DFT results

compound	system	functional	remark	result
Si–H bond scission by HF(aq) in the Si(GeH3)F2–H cluster model of SiGe	1 M etchant, 3 more waters treated explicitly, associative channel	DLPNO-CCSD(T)/CBS//B3LYP-D4 plus ωB97M-V/SMD solvation	this method missed its lab check	Gibbs free energy barrier at 25 °C (largest rise from the reactants or any preceding minimum) 62.4 kJ mol⁻¹; base-10 logarithm of the per-bond Eyring rate in s⁻¹ at 25 °C and an etchant concentration of 1 mol L⁻¹ 1.9
Y–O bond cleavage in Y(OH)F(H2O)-OY(OH)2(H2O) (a cluster model of Y2O3) by HCl in aqueous solution	pathway via initial coordination of the entering group to the metal, an alternative to the lowest one located, 3 additional explicit waters, preassembled etchant at 1 mol/L	ωB97M-V/C-PCM//B3LYP-D4	this method missed its lab check; the metal has fewer neighbors than in many solids, so may react far more easily than its film; the metal may hold too few waters; ωB97M-V's barriers on metals are below measured ones; forms with a further bridge, which can be much lower, were left out	Gibbs free energy barrier at 25 °C (largest rise from the reactants or any preceding minimum) 77.6 kJ mol⁻¹